First-principles data

HSE06 on r2SCAN geometries gives an O atom (bonded to 4 In; 3.89 Å from the defect) at an O vacancy holding two H (charge +2; as one H on metal and a hydroxyl; the missing O was bonded to 2 In and 2 Zn; nearest metals Zn at 2.2 Å, In at 2.2 Å, Zn at 2.3 Å, In at 2.6 Å and In at 2.9 Å) in amorphous oxide of In and Zn in the atomic ratio 2:1 (remark: such values missed their lab check; a learned potential made the glass; includes a lasting rearrangement of the glass; the sign means little, as η is near 1) a ¹⁷O QCC (C_Q) of 1.26 MHz. r2SCAN on r2SCAN+rVV10 geometries predicts that free-standing rs-GaN(110) (bulk space group Fm-3m, thickness of 10 cation layers) (5 adsorbed H2O per face in a 2×2 cell (50 Å²)) (remark: not checked against measurements; sensitive to the arrangement of H) has a magnitude of the vacuum potential step across the slab of 0.02 eV. r2SCAN+rVV10 gives the etch step (*Ge)2(*GeH)Ge(OH) + H2O(g) + NH3(g) → (*Ge)(*GeH)Ge(OH)2 + *GeH + NH3(g) (H2O breaking the Ge-Ge back bond, with NH3 as the proton's relay) on Ge(100)(2×1) with two H atoms per dimer (one on each Ge) (simulation cell of 1.28 nm²) a Ge-O distance at the transition state (a bond that the reaction forms) of 1.83 Å, a N-H distance at the transition state (a bond that the reaction forms) of 1.02 Å, a Ge-H distance at the transition state (a bond that the reaction forms) of 1.71 Å, an oxygen–hydrogen separation in the transition state for the bond that breaks of 1.93 Å, a nitrogen–hydrogen separation in the transition state for the bond that breaks of 1.51 Å and a TS bond distance of the Ge–Ge bond cleaved in the reaction of 3.46 Å. LC-ωPBE-D3(BJ)/SMD//B3LYP-D4 predicts that the aqueous cleavage of the Si-C bond of Si(OH)2-CH2 in the ring Si(OH)2CH2(SiH2CH2) (a cluster model of SiC or SiCO) by OH⁻ (3 extra explicit H2O, [etchant] = 1 M, associative pathway) (remark: this method missed its lab check) has a ΔG‡(25 °C, largest rise from reactants or any earlier minimum) of 56.9 kJ/mol and a log10(k_Eyring/s⁻¹) per bond at 25 °C with 1 mol/L etchant of 2.8. r2SCAN+rVV10 on rev-vdW-DF2 geometries gives an ordered monolayer of the sulfonic acid C10H5F17O3S (R-SO3H → RSO3* + ½ H2, R = 1H,1H,2H,2H-perfluorodecyl) on adsorbate-free TiN(100) (remark: not checked against measurements; a small difference, which magnifies errors) a reaction energy per additional molecule as coverage goes from 2.80 to 3.20 nm⁻² (negative if favourable) of -3.7 eV and a reaction energy per additional molecule as coverage goes from 3.20 to 3.74 nm⁻² (negative if favourable) of -4.1 eV. r2SCAN predicts that the Cu_Mg defect in rock-salt magnesium oxide (M_tot = 2 μ_B at q = +1, M_tot = 1 μ_B at q = 0) (remark: this method missed its lab check) has a trap level E_t − E_v (1+/0) of 1.18 eV and a trap depth E_c − E_t (1+/0) of 4.52 eV. r2SCAN predicts that an In atom (bonded to 6 O; 3.63 Å from the defect) at an O vacancy holding two H (charge 0; as two H on metals; the missing O was bonded to 1 In and 2 Zn; nearest metals Zn at 2.0 Å, In at 2.0 Å, Zn at 2.3 Å, In at 3.2 Å and Ga at 3.5 Å) in amorphous In-Ga-Zn oxide (In:Ga:Zn = 3:1:2) (remark: not checked against measurements; a learned potential made the glass; with the core hole its sign may differ) has an In 1s binding energy shift in the initial-state approximation, relative to the In mean in the pristine film of -0.21 eV and a defect-induced initial-state shift in the In 1s binding energy of the same atom of 0.03 eV. PBEsol predicts that the band of the in-plane vibration of H bonded to three Mo (mixed with the up-and-down vibration of H bonded to three Mo; the higher in wavenumber of 2 such; one mode per cell) at the reacting site after the step N2H4 → NHNH2* + H* (N2H4 dissociates at a bond to H) on bare Mo(110) (1.1 nm² cell) (remark: such values missed their lab check in r2SCAN+rVV10; the product may have lower forms) has a harmonic frequency of 832 cm^-1. PBEsol on HSE06 geometries gives Al on Si's site next to Al on Si's site in 4H-SiC in P63mc (4H polytype, charge 0, spin 1, on the quasi-cubic site of Si and the quasi-cubic site of Si, about Cs symmetry, nucleus: Si with 4 C at 1.86 to 1.90 Å, 3.75 Å from the atom with the most spin) (remark: the ground state is unsure; probably depends on the cell's size; the isotropic part lacks core polarization) an isotropic ²⁹Si hyperfine parameter A_iso of 4.85 MHz and an anisotropic ²⁹Si hyperfine constant b (A∥ = a + 2b) of -0.21 MHz. r2SCAN+rVV10 on r2SCAN geometries gives the recoil ejection of Cl from the surface of rearranged form of bare β-Ga2O3(010), then modified (O replaced by 2 Cl: 0.7 per nm²) (1.37 nm² slab at 0 K, outermost Cl launched along the outward normal, 2 bonds to substrate Ga) (remark: not checked against measurements) an energy to remove a neutral Cl atom to infinity without relaxation of 4.75 eV. PBEsol on r2SCAN geometries gives interstitial Mg in Ni2Si in Pnma (remark: not checked against measurements; the whole cell distorts, so it may depend on the cell's size; it pushes an atom of Ni off its site) a dissolution energy of Mg, referenced to bulk Mg of 4.09 eV. RPBE on rescaled r2SCAN geometries gives an unsupported (0001) film with a thickness of 1.32 nm, made of niobium disilicide in No. 180 (6-atomic-layer-thick film) (remark: this method missed its lab check on elements' work functions) a Φ of 3.94 eV. PBEsol predicts that the Ni_i defect in hafnium silicate in No. 141 (lowest-energy structure on the migration pathway) (remark: not checked against measurements) has a lowest eigenvalue of the elastic dipole tensor in charge state 0 (positive for lattice expansion) of 5.4 eV, an intermediate eigenvalue of the elastic dipole tensor in charge state 0 (positive for lattice expansion) of 11.1 eV and a largest eigenvalue of the defect force-dipole tensor at charge 0 (positive when the defect expands the lattice) of 11.1 eV. rev-vdW-DF2 gives the reaction 3 Rh(acac)3(g) + 4 SiH3CH3(g) → Rh3Si4(s) + 9 CH3CCH(g) + 4 CH2CO(g) + 14 CO(g) + 43/2 H2(g) (acac: acetylacetonate) (remark: this method missed its lab check, putting depositions too far uphill) a ZPE-uncorrected reaction energy (electronic energies only) of 40.70 eV, a Gibbs reaction energy at 200 °C, all gases at 1 bar each of 5.99 eV, a Gibbs reaction energy at 300 °C, all gases at 1 bar each of -0.08 eV and a Gibbs reaction energy at 400 °C, all gases at 1 bar each of -6.16 eV. r2SCAN+rVV10 predicts that a free-standing (001) film of 4 cation layers cut from tetragonal (P42/nmc) Hf0.5Zr0.5O2 (indexed on a 3.6 × 3.6 × 5.2 Å cell, Hf and Zr in alternate planes, in-plane lattice relaxed, with areas as cut, bare) (remark: this method missed its lab check; the film left that phase as it relaxed, and what it became depends on the search) has a cation interlayer relaxation Δd_1,2 vs. bulk (counted from the surface inward, top and bottom averaged) of -6.4 % and a cation interlayer relaxation Δd_2,3 vs. bulk (counted from the surface inward, top and bottom averaged) of 11.0 %. HISS gives interstitial O near the interface of amorphous Al2O3 on amorphous InGaZnO4 (2.3 Å into the amorphous Al2O3 from interface 1, bonded to 1 Al + 1 In + 1 O at charge +1, bonded to 2 Al + 1 In at charge -2) (remark: one site in one model; includes a wider rearrangement of the stack; the defect moves or rebonds away from this site; not converged with the cell's size; its depth differs with its charge; the same calculation in HSE06 missed its lab check) an effective correlation energy U for defect charge q = -1 of -0.59 eV. ωB97M-V//ωB97X-D3(BJ) predicts that the gas-phase protolysis WH2Cp2 + HBr → WHCp2Br + H2 (remark: this method missed its lab check on transition metals' reaction enthalpies) has an enthalpy change from reactants to products at 298 K of -68.3 kJ/mol, a Gibbs free energy change for the reaction at 100 °C and 1 bar of -58.9 kJ/mol, a Gibbs free energy change for the reaction at 200 °C and 1 bar of -56.5 kJ/mol, a Gibbs free energy change for the reaction at 300 °C and 1 bar of -54.2 kJ/mol and a Gibbs free energy change for the reaction at 400 °C and 1 bar of -52.0 kJ/mol. ωB97M-V/SMD//B3LYP-D4 gives the aqueous cleavage of the Si-O bond of Si(OH)3-OGe(OH)3 (a cluster model of SiGe's oxide) by two HF (microsolvated by 3 additional H2O, c(preassociated etchant) = 1 mol/L, associative path) (remark: this method missed its lab check) a ΔE_elec of the reactant complex vs. separated reactants of -57.7 kJ/mol, an electronic energy of TS1 (Si–F bond formation) relative to the isolated reactants of -31.1 kJ/mol, an electronic energy change on forming the intermediate adduct from the isolated reactants of -51.7 kJ/mol, an E_elec(TS2, Si–O breaking and H transfer) − E_elec(separated reactants) of -38.2 kJ/mol and an electronic energy ΔE of the product complex referenced to the free reactants of -73.4 kJ/mol. PBEsol gives the Ni_i defect in monoclinic zirconia in No. 14 (in the q = +2 charge state) an on-site force constant of Ni along the softest direction of 9.0 eV/Å², an intermediate principal on-site spring constant k_mid of nickel of 31.4 eV/Å² and a largest eigenvalue of the on-site force-constant matrix of Ni of 35.5 eV/Å². CCSD(T)//ωB97X-D3(BJ) predicts that gaseous AlCl3(PMe3) (name: trichloro(trimethylphosphine)aluminium) (remark: not checked against measurements) has an IP_vert of 10.23 eV and an adiabatic IP of 9.25 eV. optB86b-vdW on r2SCAN geometries gives dissolved Rh in Ni3Si in Pm-3m (rich limits set by the pure elements or spontaneous vacancies, ignoring other compounds) (remark: the same calculation in r2SCAN missed its lab check; this route is in doubt) an activation energy for Ni-vacancy-mediated diffusion at equilibrium under Ni-rich conditions, referenced to the most stable site of 2.57 eV and a Si-rich equilibrium activation enthalpy of diffusion via V_Ni, with its most stable site as the zero of energy of 1.97 eV. ωB97M-V/C-PCM//B3LYP-D4 gives the Si–N bond-breaking reaction of the SiCN model cluster Si(CH3)(OH)2-NHSiH3 with HF and H3PO4 in water (microsolvated by 3 additional H2O, c(preassociated etchant) = 1 mol/L, associative path) (remark: this method missed its lab check) a G_rel of the reactant complex (RC) at 25 °C, with the infinitely separated reactants set to zero of 16.4 kJ/mol, a ΔG‡(TS1) vs. separated reactants (Si–F formation + H transfer, 25 °C) of 34.8 kJ/mol, a ΔG(INT) vs. separated reactants (adduct, 25 °C) of -1.3 kJ/mol, a ΔG(isolated reactants → transition state 2) for cleavage of the Si–N bond at 25 °C of 2.2 kJ/mol and a relative Gibbs energy of the post-reaction complex (25 °C, separated reactants as zero) of -49.6 kJ/mol. r2SCAN gives a H_i-Na_Cd pair in sphalerite-type cadmium telluride (charge 0, C3v symmetry, local vibrational mode: the 2nd highest of 4, a bend or wag of H across its bond to Te, 2-fold degenerate) a fractional contribution of the defect's hydrogen atom to the kinetic energy of the mode of 0.98. r2SCAN on HSE06 geometries gives a Ga_As-B_Ga pair in cubic gallium arsenide (charge -1, spin 1/2, about Cs symmetry, nucleus: As with 4 Ga at 2.45 to 2.51 Å, 3.95 Å from the atom with the most spin, mean of 2 alike) (remark: the isotropic part lacks core polarization; in a test radical the isotropic part was over 25% off the all-electron value) an A_iso(⁷⁵As) of 107 MHz and a ⁷⁵As anisotropic hyperfine constant b (A∥ = a + 2b) of 27.4 MHz. r2SCAN gives zinc telluride in No. 216 (stretched along [100], otherwise unconstrained) a length of the most stretched Zn–Te bond at 0% tensile strain of 2.648 Å, a length of the most stretched Zn–Te bond at 1% tensile strain of 2.651 Å, a length of the most stretched Zn–Te bond at 2.5% tensile strain of 2.655 Å, a length of the most stretched Zn–Te bond at 5% tensile strain of 2.665 Å, a length of the most stretched Zn–Te bond at 7.5% tensile strain of 2.676 Å and a length of the most stretched Zn–Te bond at 10% tensile strain of 2.688 Å. r2SCAN+rVV10 gives a lone Pt adatom at a square-microfaceted A step on Pd(111) (remark: the adatom is metastable, as it's lower once it enters or rearranges the surface; the slab's magnetism may be an artefact) an adsorption energy difference between the foot of the step and the terrace (step minus terrace, negative if the step is favored) of -1.088 eV. ωB97X-D3(BJ) predicts that the transition state of the gas-phase ligand exchange Ni(tmeda)Cl2 + SiH(CH3)3 → NiH(tmeda)Cl + SiCl(CH3)3 (triplet path; tmeda: tetramethylethylenediamine) has a Si-Cl distance (forming bond) of 2.37 Å and a Mayer bond order (MBO) of the Si–Cl bond being formed of 0.64. HSE06 ΔSCF gives an O atom (bonded to 3 Si at 1.81 to 1.84 Å; 0.4 Å from the defect's centre; 2.6 Å into the 4H-SiC from the interface) at a C vacancy (charge 0; 2.2 Å into the 4H-SiC from the interface) in a stack of SiO2 on 4H-SiC(11-20) (remark: atoms' shifts narrowly missed their lab check; one small model of the interface; atoms move off their sites; includes this model's interface dipole) an O 1s BE shift (reference: mean peak position inside the amorphous SiO2, defect absent) of 0.82 eV. RPBE//rev-vdW-DF2 gives CCF2 adsorbed on Ir(100) (remark: the same calculation in rev-vdW-DF2 missed its lab check) a formation energy E_f with respect to gaseous CH4, HF and H2 of 3.87 eV. HSE06 on r2SCAN geometries predicts that a Zn atom (neighbours O at 1.99, 2.00 and 2.01 Å; H at 1.60 Å; nearest metal Zn at 2.66 Å; 1.6 Å from the defect) at interstitial H (charge -1; as H on metal; nearest metals Zn at 1.6 Å, Zn at 1.9 Å, Ga at 2.5 Å, Zn at 2.6 Å and Ga at 3.0 Å) in amorphous In-Ga-Zn oxide (In:Ga:Zn = 1:1:2) (remark: such values missed their lab check; a learned potential made the glass; usually not the lowest form at this charge) has a ⁶⁷Zn quadrupolar coupling constant C_Q of -17.0 MHz and a quadrupolar asymmetry of 0.68. HSE06 gives an N-vacancy–2H complex near the interface of an Al2O3 overlayer on GaN(0001) (0.9 Å deep in GaN, interface 2, N-face (000-1) GaN/Al2O3) (remark: one site in one model; not checked against measurements) an E_bind(2 H) referenced to free atoms, positive for binding, q = +2 for both initial and final states of 5.42 eV, an E_bind(2 H) referenced to free atoms, positive for binding, q = +1 for both initial and final states of 3.64 eV, an E_bind(2 H) referenced to free atoms, positive for binding, q = 0 for both initial and final states of 3.96 eV, an E_bind(2 H) referenced to free atoms, positive for binding, q = -1 for both initial and final states of 4.76 eV, a dissociation energy into 2 free H atoms, Fermi level at midgap of GaN of 5.08 eV and a binding energy relative to 2 atomic H (positive if bound), E_F = E_VBM + E_g of GaN of 3.64 eV. LDA predicts that a parallel bilayer of CdI2-type ZnBr2 in AbC AbC stacking (sites lettered from the bottom, anions in capitals) (remark: not checked against measurements) has a spacing of the atomic planes bounding the van der Waals gap of 3.140 Å, a rigid-layer shear mode frequency of 14.0 cm^-1 and a rigid-layer LBM frequency of 28.4 cm^-1.